First-principles data

compound, theory, remark, adsorption energy E_ads (negative = bound) [eV], "ΔE_f (vs. CH4(g), HI(g), H2(g)) [eV]"
CH3I adspecies on the Al termination of RuAl(100), rev-vdW-DF2, this method missed its lab check, -0.49, 0.17